r2SCAN+rVV10 predicts that an O atom (in C2HF3O2; bonded to H and C) of reacted CF3COOH (turned into C3H4F3O2 (with CH3 from the slab, on Si)) on α-cristobalite SiO2(101) with 2.4 OSiMe3 and 2.4 OH per nm² (coverage 0.61 per nm²) (remark: one of several forms of this termination; other products may be lower) has an O-H bond distance of 0.97 angstrom, an O-C bond distance of 1.41 angstrom and a vertical position with respect to the top non-H surface atom prior to adsorption of 0.8 angstrom.

r2SCAN+rVV10 gives a surface O atom (bonded to H and Al, and to Ta of the adsorbate; 0.6 Å below the adsorbate-free surface's top heavy atom) beside reacted Ta(NMe2)5 (turned into C10H31N5Ta (with H from the slab, on O)) on amorphous Al2O3 with 7.2 OH per nm² (coverage 0.45 per nm²) (remark: one small patch, and a learned potential made the glass; the surface is metastable, as it has a lower form; other products may be lower) an O-H bond distance of 0.97 angstrom, an O-Al bond distance of 1.93 angstrom and a substrate–adsorbate bond distance d(O–Ta) of 2.19 angstrom.

r2SCAN+rVV10 gives a surface O atom (bonded to H and 2 Hf, and to Si of the adsorbate; 0.2 Å below the adsorbate-free surface's top heavy atom) beside intact adsorbed trisilylamine on hydroxylated monoclinic HfO2(-111), with 2.3 terminal OH and 2.3 bridging OH per nm² (coverage 0.76 per nm²) an O-H bond distance of 0.96 angstrom, a shortest O–Hf bond of 2.26 angstrom, a length of the longest oxygen–hafnium bond of 2.54 angstrom and a substrate–adsorbate bond distance d(O–Si) of 1.90 angstrom.